Computed values

Crystal & Symmetry & Functional & Unscreened Drude plasma frequency ħω_p [eV] & Lowest plasmon frequency [eV] & −Re(ε)/Im(ε) at a wavelength of 633 nm & Solar-weighted absorptance of an optically thick sample [%] & Luminous transmittance T_lum for a 10 nm thin film [%] & Width of the photon-energy range with hyperbolic dispersion [eV] \\
\hline
Nb5 Pt2 Ti1 & #115 & r²SCAN & 2.78 & 13.82 & 0.16 & 33 & 12 & 0.00 \\